rev-vdW-DF2 run on Si2H6 on Si-terminated CoSi2(111) with 0.7 iPr-DAD nm⁻² preadsorbed, 1.49 nm² cell, iPr-dad: 1,4-diisopropyl-1,4-diazabutadiene finished: longest silicon-hydrogen bond length in the adsorbate = 1.50 angstrom, Si-Si bond length of the adsorbed species = 2.35 angstrom